DFT results

amorphous InGaZnO4 (cooled at 270 K/ps), In atom (bonded to 5 O; 2.80 Å from the defect) at an O vacancy holding one H (charge -1; as H on metal; the missing O was bonded to 2 In and 1 Ga; nearest metals Zn at 1.5 Å, In at 1.9 Å, Zn at 2.1 Å, Zn at 2.6 Å and Ga at 3.0 Å) by r2SCAN meta-GGA (remark: not checked against measurements; a learned potential made the glass; metals trap two of the electrons, and in HSE06 such forms are almost never as stable as charge +1; includes a lasting rearrangement of the glass; without the cell's charged background, about 0.2 eV higher per unit of positive charge; with the core hole its sign may differ) → initial-state chemical shift of the In 1s binding energy from its mean in the defect-free film 0.15 eV, initial-state chemical shift of the In 1s XPS binding energy from the same atom's defect-free value 0.17 eV